## CdCuRhMgSb<sub>2</sub> (Cc), (111) facet
r2SCAN+rVV10 results
surface energy σ: 1.06 J m⁻²

## RbLiBa2Hg2Se2S2F2 (C2/m), (041) surface
r2SCAN+rVV10 results
remark: perhaps lowered by a distortion
surface energy σ: 0.49 J m⁻²

## Co<sub>4</sub>Si<sub>3</sub>P (R3), (01-12) facet, ISPIN = 1
r2SCAN results
surface energy σ: 1.40 J m⁻²

## Cd<sub>4</sub>Te<sub>3</sub>Se (Pmm2), (100) facet
r2SCAN+rVV10 results
surface energy σ: 0.39 J m⁻²

## Ga<sub>3</sub>Pt<sub>9</sub>Er<sub>2</sub> (C2/c), (111) facet
r2SCAN results
surface energy σ: 1.65 J m⁻²

## GaScCaSiO<sub>6</sub> (P2<sub>1</sub>/c), (011) facet
r2SCAN results
surface energy σ: 1.30 J m⁻²

## CuNiSb<sub>2</sub> (P-3m1), (11-20) facet, ISPIN = 1
r2SCAN results
surface energy σ: 0.85 J m⁻²

## IrTi<sub>3</sub>O (Pnma), (121) facet
r2SCAN results
surface energy σ: 1.98 J m⁻²

## Ni<sub>4</sub>ZrSb<sub>2</sub> (P4<sub>2</sub>/mnm), (310) facet, ISPIN = 1
LDA results
surface energy σ: 1.28 J m⁻²

## BiIn<sub>2</sub> (P6<sub>3</sub>/mmc), (10-10) facet
r2SCAN+rVV10 results
remark: perhaps lowered by a distortion
surface energy σ: 0.48 J m⁻²

## CoNi<sub>2</sub>NaO<sub>6</sub> (I4<sub>1</sub>/amd), (211) facet, ISPIN = 1
r2SCAN+U+rVV10 results
remark: may be polar
surface energy σ: 1.75 J m⁻²

## Os2Ga5Si (Pnnm), (010) surface
r2SCAN results
surface energy σ: 1.15 J m⁻²

## AuCs<sub>2</sub>N<sub>3</sub> (P4/mbm), (113) facet
r2SCAN+rVV10 results
surface energy σ: 0.31 J m⁻²

## HfWC2 (P63/mmc), (10-14) surface
r2SCAN results
surface energy σ: 3.10 J m⁻²

## Zn<sub>3</sub>Ni<sub>2</sub>La (P6/mmm), (11-21) facet, ISPIN = 1
r2SCAN results
surface energy σ: 1.22 J m⁻²

## Al<sub>5</sub>ZnZr<sub>8</sub> (Cmmm), (110) facet
r2SCAN results
surface energy σ: 1.95 J m⁻²

## ZnCdO<sub>2</sub> (Pna2<sub>1</sub>), (010) facet
r2SCAN results
surface energy σ: 1.03 J m⁻²

## SrCa2N2 (Pbcn), (310) surface
r2SCAN+U results
surface energy σ: 0.89 J m⁻²

## HfRuTe (F-43m), (111) surface
r2SCAN results
remark: may be polar
surface energy σ: 1.59 J m⁻²

## Hf<sub>12</sub>N<sub>13</sub> (R-3), (10-11) facet
PBEsol results
surface energy σ: 2.13 J m⁻²

## Ta<sub>3</sub>C (P6<sub>3</sub>/mmc), (10-10) facet
r2SCAN results
surface energy σ: 2.48 J m⁻²

## Sc8Se3S4 (C2/m), (20-1) surface
r2SCAN results
surface energy σ: 0.63 J m⁻²

## Ta<sub>2</sub>NaN<sub>3</sub> (P6<sub>3</sub>/mmc), (0001) facet
r2SCAN results
surface energy σ: 1.20 J m⁻²

## AgAc<sub>5</sub>S<sub>4</sub> (P4/mmm), (111) facet
r2SCAN+rVV10 results
surface energy σ: 0.83 J m⁻²